DFT-HSE06 gives V_Si near the interface of 4H-SiC with SiO2 on both polar c-plane faces (Si-terminated (0001) 4H-SiC/SiO2 interface 1, site 3.2 Å from it on the 4H-SiC side, bonded to 4 C) (remark: one site in one model; the defect moves or rebonds away from this site; this method missed its lab check) a +1/-1 trap level above the valence band edge of amorphous SiO2 of 4.01 eV and a thermodynamic transition level (+1/-1), energy below the conduction band minimum of amorphous SiO2 of 3.47 eV.
PBEsol + dilute-defect thermodynamics predicts that interstitial Si in CaSi2 (R-3m) (in an open site, not as a dumbbell, lowest such form found) (remark: not checked against measurements) has an apparent activation energy of defect formation at 300 °C in the perfectly stoichiometric compound of 1.74 eV, an E_f^eff (300 °C, 0.2 at.% excess Ca) of 2.81 eV and an E_f^eff (300 °C, 0.2 at.% excess Si) of 1.31 eV.
DFT-r2SCAN gives the 11 non-hydroxyl O atoms (those within 4 Å of the defect) at interstitial H (charge -1; as a hydroxyl; nearest metals Zn at 2.6 Å, In at 2.7 Å, In at 2.8 Å, Zn at 2.9 Å and Zn at 2.9 Å) in a-In-Zn-O (cation ratio In:Zn = 1:3) (remark: not checked against measurements; a learned potential made the glass; it may ionize in a larger cell; metals trap two of the electrons, and in HSE06 such forms are almost never as stable as charge +1; without the cell's charged background, about 0.2 eV higher per unit of positive charge) an average initial-state O 1s BE shift vs. the same atoms in the defect-free cell of -0.07 eV.
ωB97M-V//ωB97X-D3(BJ) predicts that the gas-phase dissociation PH2(iPr) → PH2 + iPr (remark: not checked against measurements) has a bond cleavage energy at 0 K of 2.84 eV.
DD-RSH-CAM gives hafnium-site iron (FeHf) in ordered Hf0.5Zr0.5O2 (Cmmm, orthorhombic) (remark: this method missed its lab check on levels) a spectral width of the emission at room temperature (h⁺ capture, initial q = -2) of 0.75 eV.
rev-vdW-DF2 + harmonic transition-state theory predicts that B out-diffusion at Si-terminated TaSi2(10-12) (B coverage 1.0 nm⁻², lowest-energy subsurface site (depth ≤ 2.15 Å) → lowest-energy adsorption site) (remark: not checked against measurements) has a log₁₀[k(200 °C)/s⁻¹] of 2.8, a log₁₀[k(300 °C)/s⁻¹] of 4.6 and a log₁₀[k(400 °C)/s⁻¹] of 5.8.
DD-PBE0 predicts that an O vacancy holding two H in amorphous In-Ga-Zn oxide (In:Ga:Zn = 4:2:3) (mean over sites) (remark: a learned potential made the glass; not checked against measurements; in r2SCAN it would probably ionise first at some sites) has a lowest barrier for a single H hop between metal atoms, charge state 0 of 0.67 eV.
DFT-HSE06 gives Cd on Si's site in Si2ON2 (Cmc21) (remark: the host's gap may be too narrow) a (0/-) charge transition level above the VBM of 1.28 eV, a (0/-) charge transition level below the CBM of 5.32 eV, a (-/2-) charge transition level above the VBM of 1.94 eV, a (-/2-) charge transition level below the CBM of 4.65 eV, a (2-/4-) charge transition level above the VBM of 6.09 eV and a (2-/4-) charge transition level below the CBM of 0.51 eV.